DFT results

Compound, Case, Functional, Remark, net per-cycle Ir growth at 400 °C [atoms/nm²]
Ir thermal ALD on Ir(111) with Ir(Me-amd)(CO)₂ precursor and SiH₄ co-reactant, "doses: 10 Pa for 2 s then 100 Pa for 10 s, with 5 s purges, Me-amd: N,N'-dimethylacetamidinate", a mean-field microkinetic model on RPBE//rev-vdW-DF2 (worse than guessing on published processes), "this model missed its lab check; the model has no sink for the precursor's carbon, so any that stays limits growth; self-limited growth, with solid Si favoured; growth that counts as self-limited may still rise with the dose", 0.23